First-principles data

crystal	case	method	highest Hirshfeld spin population on one Cl atom	Hirshfeld spin population on the 2-dimethylaminoethoxo ligand
gaseous BCl2(dmae)⁺	doublet, cation of: dichloro(2-dimethylaminoethoxy)borane	ωB97X-D3(BJ)	0.37	0.61